Computed values

CuMg2WO6 in P1 was studied in r²SCAN+U, where its maximum sphere-projected spin moment equals 0.68 Bohr magnetons.
Within r²SCAN+U, Sr2NiRhO6 in Fm-3m is found to have a maximum sphere-projected spin moment of 1.70 Bohr magnetons.